Compound  Space group  System  Method  Remark  Result
acid-hydrolytic rupture of the Si–N linkage of SiF₃-NHSiH₃ (a molecular model of silicon nitride) by H₃O⁺ in aqueous media  -  6 further explicit waters, etchant at 1 mol/L, associative path  PBE0-D3(BJ)/SMD//B3LYP-D4  this method missed its lab check; the change with temperature is unreliable; ωB97M-V's Si-N barriers are far below those from measured etch rates  log10 of the reaction rate per bond in 1/s from the Eyring equation at 80 °C with 1 M etchant 5.6; log10 of the reaction rate per bond in 1/s from the Eyring equation at 160 °C with 1 M etchant 5.2
amorphous In-Ga-Zn oxide (In:Ga:Zn = 1:2:1)  -  Zn atom (bonded to 5 O at 1.94 to 2.23 Å), defect-free, quenched sample 5  LAK on r2SCAN geometries  such values missed their lab check; a learned potential made the glass  electric quadrupole interaction constant C_Q(⁶⁷Zn) -13.8 MHz
Si dangling bond bonded to two O atoms and one Si atom near the interface between SiO₂ and Si(111)  -  1.4 Å into the amorphous SiO2 from interface 1, total charge 0, reaction: Si-H + HF → Si-F + H2  HSE06 + transition-state theory with a kT/h prefactor  one path at one site in one model; an end point may not be fully relaxed; the products have a lower arrangement; not checked against measurements  decadic logarithm of the ZPVE-corrected rate constant of the reverse reaction in s⁻¹ at 125 °C -11.5; decadic logarithm of the ZPVE-corrected rate constant of the reverse reaction in s⁻¹ at 400 °C -1.3
transition structure of the aqueous acid hydrolysis (H₃O⁺) of Zr-O in the Zr(OH)₃-OZr(OH)₃ model cluster of ZrO₂  -  2 further explicit waters, etchant at 1 mol/L, hydrolysis; at this point: Zr-O breaks  ωB97M-V/SMD//B3LYP-D4  -  Wiberg bond index of the Zr–O bond to the leaving group 0.05; IAO atomic charge at the Zr centre 1.88 e; leaving O atom charge (IAO) -0.82 e
the transition state for diffusion of O into the TiN(100) surface  -  1.4 O atoms/nm², between its most stable site up to 2.15 Å deep and that 2.15 to 4.3 Å deep  rev-vdW-DF2  -  lower frequency of the two O modes orthogonal to the reaction coordinate in a rigid host 723 cm^-1; vibrational wavenumber of O in the frozen host (upper of two modes normal to the path) 803 cm^-1
the transition state in the aqueous cleavage of the Si-O bond of Si(SiH3)3-OH (a cluster model of silicon) by water (helped by H3PO4)  -  3 further explicit waters, etchant at 1 mol/L, direct path with no adduct; at this point: Si-O forms, Si-O breaks and 2 H transfers  ωB97M-V/SMD//B3LYP-D4  -  Wiberg bond index of the Si–O bond to the leaving group 0.51; IAO atomic charge at the Si centre 0.42 e; leaving O atom charge (IAO) -0.74 e; Wiberg bond index of the forming Si–O bond 0.16
H_i in a-In-W-O (In:W = 14:1)  -  -  HSE06 (relaxed in HSE06) + transition-state theory with r2SCAN prefactors  a learned potential made the glass; the activation energy is too high, to judge by measurements on In-Ga-Zn oxides  std. dev. over samples of the defect's diffusion activation energy, q = +1, 100–400 °C 0.19 eV
TaN  P6̄2m, No. 189  Ga substitutional on N, rich limits set by the pure elements or spontaneous vacancies, ignoring other compounds  DFT (r2SCAN)  not checked against measurements; may not be converged with the cell's size  solution energy of Ga under Ta-rich conditions, relative to bulk Ga 5.22 eV; solution energy of Ga under N-rich conditions, relative to bulk Ga 7.92 eV
pristine tungsten (100) surface  -  one impact of a neutral 25 eV He atom, incident along the normal, on a line that passes 1.21 Å from W at the top and 1.58 Å from W at the top, slab at 0 K, depths below the host's highest atom, negative above it  r2SCAN molecular dynamics  one trajectory, not a mean  kinetic energy of the impinging particle at a simulation time of 340.9 fs 0.64 eV
AlN:Sn (P63mc, [Sn] = 1.3×10²¹ cm⁻³, 2.78% of Al sites)  -  periodic array of neutral dopants, at the undoped r2SCAN lattice, no spin-orbit coupling  DFT (r2SCAN)  not checked against measurements  total spin moment per impurity 1 Bohr magnetons; spin magnetic moment at the Sn site 0.18 Bohr magnetons; magnetic moment on the neighbours of Sn 0.47 Bohr magnetons
gaseous Co(acac)(C4H6)  -  name: (acetylacetonato)(butadiene)cobalt  PBE0-D3(BJ)//ωB97X-D3(BJ)  not checked against measurements; a ground state's spin is unsure  adiabatic ionization potential 6.54 eV; adiabatic EA 0.44 eV; VDE (anion) 1.48 eV
amorphous In-Ga-O with In:Ga = 1:5  -  O atom (bonded to 3 Ga; 3.70 Å from the defect) at interstitial H (charge -1; as H on metal; nearest metals Ga at 1.5 Å, In at 2.2 Å, Ga at 2.7 Å, Ga at 3.1 Å and Ga at 3.2 Å)  HSE06 on r2SCAN geometries  such values missed their lab check; a learned potential made the glass; usually not the lowest form at this charge  ¹⁷O quadrupole coupling constant (C_Q) 5.71 MHz
gas-phase dissociative ionization e⁻ + Nb(NMe2)3 → Nb(NMe2)2 + NMe2⁺ (rearranged) + 2 e⁻  -  -  PBE0-D3(BJ)//ωB97X-D3(BJ)  not checked against measurements  thermochemical threshold at 0 K 9.14 eV
amorphous In-Ga-Zn-O (In:Ga:Zn = 1:1:4)  -  nearest metal to an H on metal at interstitial H (charge -1)  HSE06 ΔSCF on r2SCAN geometries  not checked against measurements; a learned potential made the glass; without the cell's charged background, about 0.2 eV higher per unit of positive charge; some sites include a lasting rearrangement of the glass; most sites probably have a lower form  mean Zn 2p binding-energy shift of the 14 sites coordinated by 3 O and 1 H, referenced to the mean for Zn in the defect-free film 0.13 eV; mean Zn 2p binding-energy shift of the 3 sites coordinated by 4 O and 1 H, referenced to the mean for Zn in the defect-free film 0.00 eV
additional nickel atom in the amorphous Ta₂O₅ matrix  -  charge +3, Fermi level at mid-gap, mean over cells' lowest sites  HSE06 on r2SCAN geometries  not checked against measurements; a learned potential made the glass  solution energy relative to a free Ni atom -3.49 eV
low-density amorphous InGaZnO₄ (5.53 g/cm³)  -  O atom (neighbours Ga at 1.90 Å (which has 4 O), Ga at 1.97 Å (4 O), Zn at 2.09 Å (4 O), In at 2.36 Å (5 O)), defect-free, quenched sample 8, 1 eV broadening, energy scale calibrated to ZnO's measured peak  r2SCAN with a full core hole  not checked against measurements; a learned potential made the glass  O K-edge XANES peak height (absolute cross section, peak 1 of 3) 1.62 Mb; absolute height of the 2nd of 3 peaks in the oxygen K-edge absorption spectrum 0.90 Mb; photoabsorption cross-section σ at the 3rd of 3 O K-edge peaks 0.50 Mb
AlN  -  Ga–N defect pair (Ga_Al–Nᵢ), in its lowest form at each charge  DD-r2SCAN  not checked against measurements  Ω_rel for q = +3 with EF at the valence-band maximum 16.3 Å^3; trace of the relaxation volume tensor for q = +3, EF at the CBM 37.4 Å^3; dΔE_f/dε for (001) in-plane biaxial strain (positive in tension), q = +3, εF = 0 at the VBM -65 meV/%; strain derivative of the defect formation energy for uniaxial stress along [100] (tensile strain positive), charge state +3, EF at the VBM, minimum over defect orientations -27 meV/%; max. dE_f/dε over orientations (uniaxial stress ∥ [100], tensile ε > 0, q = +3, EF = E_VBM) -16 meV/%
gas-phase dissociative ionization e⁻ + Ru(vtms)(CO)4 → Ru(vtms)(CO)3⁺ + CO + 2 e⁻  -  vtms: vinyltrimethylsilane  B2GP-PLYP-D3(BJ)//ωB97X-D3(BJ)  not checked against measurements  thermochemical threshold at 0 K 8.65 eV
dehydrated amorphous SiO₂ with strained, exposed Si sites and 1.4 free OH/nm²  -  N atom (bonded to 2 C and Zr, and to Si of the surface; one of 2 alike) of intact adsorbed Zr(NMe2)4, coverage 0.69 per nm²  HSE06 ΔSCF on r2SCAN+rVV10 geometries  not checked against measurements; one small patch, and a learned potential made the glass; the surface is metastable, as it has a lower form  binding-energy shift of the N 1s photoelectron peak relative to the N site bonded to 2 C and Zr in the gas-phase TDMAZ precursor 2.23 eV
orthorhombic (Pca2_1) HfO₂(111) ferroelectric capacitor with Ru(0001) electrodes at zero bias  -  6 cation planes thick, hcp Ru strained to fit the film, abrupt single-domain model, polarization counted from cubic fluorite, with 1 O removed for each outermost cation at its top interface  TASK on r2SCAN+rVV10 geometries  not checked against measurements  change in mean electron barrier of both interfaces on polarization reversal (Pup − P_down) -0.35 eV
surface reaction Al(N(CH₃)₂)Cl₂(ads) → AlCl₂(ads) + N(CH₃)₂(ads) on the Al termination of Ni₂Al₃(101̄1)  -  -  harmonic transition-state theory on r2SCAN+rVV10//rev-vdW-DF2  the same calculation in rev-vdW-DF2 missed its lab check on barriers  lg(k_fwd/s⁻¹) at 200 °C 1.6; lg(k_fwd/s⁻¹) at 300 °C 3.8; lg(k_fwd/s⁻¹) at 400 °C 5.3; log10 kb (s⁻¹ per site, unit coverages) at 300 °C 7.4; log₁₀ of the surface reaction probability per collision from the gas phase at 300 °C 0.0
h-BN  P6₃/mmc, No. 194  B–Si defect pair (B_N–Si_B), at the measured lattice, charge 0, spin 1/2, about Cs symmetry, nucleus: B with 2 B at 1.61 Å and 1 Si at 1.76 Å, part of the defect and with the most spin  r2SCAN on HSE06 geometries  -  e²qQ/h for ¹¹B 3.24 MHz; local spin population from Voronoi analysis 0.488 electrons
rhombohedral LaAlO₃  -  Bi substitutional on Al, in its lowest form at each charge  hybrid DFT (HSE06)  not checked against measurements  (0/+2) level relative to the valence band maximum 2.98 eV
hydroxylated wurtzite ZnO(0001), with 5.6 bridging OH per nm²  -  C atom (in C4H10AlO; bonded to H, O and 2 C) of the adsorbed product of the step O-H* + AlMe2(OiPr) → O-AlMe(OiPr)* + CH4, coverage 0.92 per nm²  PBEsol ΔSCF on r2SCAN+rVV10 geometries  not checked against measurements; the slab has an unscreened polarization field; the product may have lower forms  C 1s core-level shift (CLS) referenced to the C atom with H, O and 2 C neighbors in gas-phase Al(CH3)2(OiPr) -2.11 eV
amorphous In-Ga-Zn-O (In:Ga:Zn = 1:4:1)  -  Ga atom (neighbours O at 1.84, 1.94, 2.00 and 2.06 Å; H at 1.57 Å; nearest metal Ga at 2.92 Å; 1.57 Å from the defect) at an O vacancy with one H 2.3 Å away (charge 0; as H on metal; the missing O was bonded to 1 In and 2 Ga; the metals nearest to the vacant site are Ga at 1.7 Å, Ga at 2.0 Å, In at 2.2 Å, Zn at 3.1 Å and Ga at 3.2 Å)  LAK on r2SCAN geometries  a learned potential made the glass; this form is never the stable one in HSE06  s-orbital spin population in the atom's PAW sphere -0.006 electrons; p contribution to the atom's net spin in its projector augmented-wave (PAW) sphere 0.003 electrons; nd↑ − nd↓ in the atom's PAW sphere 0.011 electrons
one Cr atom on free-standing pristine monolayer 1H-MoS2, at 6% biaxial tension  -  -  r2SCAN+rVV10  not checked against measurements; assumes that the spin changes freely  trans-sheet penetration energy barrier measured from the as-landed position 1.06 eV
4H-SiC  P6₃mc, No. 186  Si–O defect pair (Si_C–Oᵢ), 4H polytype, charge -1, spin 1/2, on the hexagonal site of C, about Cs symmetry, nucleus: Si with 1 O at 1.82 Å and 4 Si at 2.15 to 2.24 Å, part of the defect and with the most spin  PBEsol on HSE06 geometries  this charge is never the stable one  local spin population from Voronoi analysis 0.194 electrons
HfSiO4  I41/amd  P on Si's site next to a vacancy of O, charge -3, atom: P with 1 O at 1.71 Å and 2 Hf at 2.42 to 2.56 Å, part of the defect  PBEsol ΔSCF on r2SCAN geometries  such values missed their lab check, which had only other elements  ΔEB(P 2p) relative to P_Si (q = +1) -7.16 eV
alpha-quartz GeO₂  -  F substitutional on O, net spin 1 μB at charge 0 and 0 μB at charge -1, in a metastable form at charge 0  DFT (r2SCAN)  one charge is never the lowest (negative U); it has rearranged away from the named sites; one vibration describes it poorly; from an extrapolated curve; such values missed their lab check  mean number of phonons emitted (Huang–Rhys factor) on relaxing in charge state -1 from the charge 0 geometry 72
the reaction Al(CH3O)I* → Al(CH3O)* + I* on Al-terminated D023-ZrAl3(110)  -  -  rev-vdW-DF2  this method puts whole depositions too far uphill  reaction energy with each species adsorbed separately 0.35 eV
cubic CaF₂  -  La–O defect pair (La_Ca–O_F), charge 0, C3v symmetry  PBEsol at r2SCAN's lattice  -  O-La bond distance at the defect site 2.181 Å
Si(111) capped by a monolayer of F, one on each topmost Si  -  etch step (*Si)SiF3 + Br(g) → *Si• + SiBrF3(g) (Br• breaking the last Si-Si back bond; once the site has reacted with 2 F2), 1.15 nm² cell  transition-state theory on HSE06-D3(BJ)//r2SCAN+rVV10  this method missed its lab check on barriers; an adsorbed atom starts beneath the surface; its electronic state is in doubt; semilocal DFT tends to lower or remove radicals' barriers  log10 k_ads→TS (s⁻¹) at 25 °C, adsorbed state as reactant 3.8